Calculated properties

clean Cu(111) compared with amorphous SiO2 with an OH density of 4.1 nm⁻², initial uptake of (cyclopentadienyl)tris(dimethylamido)hafnium after the inhibitor diethyl sulfide (100 Pa; a full layer wherever it stays), precursor pressure at the surface 10 Pa by transition-state theory on rev-vdW-DF2//r2SCAN+rVV10 (no better than guessing on published processes) (remark: this method missed its lab check on sticking probabilities; first steps on ideal surfaces, not a film's selectivity; one patch of a glass that a learned potential made; the slab has a lower form; this approach missed its lab check on selectivity; uptake on Cu(111) is rough) → log10 of the uptake rate on Cu(111) over that on SiO2 (150 °C) -1.6, log10 of the uptake rate on Cu(111) over that on SiO2 (250 °C) -2.5, log10 of the uptake rate on Cu(111) over that on SiO2 (350 °C) -3.1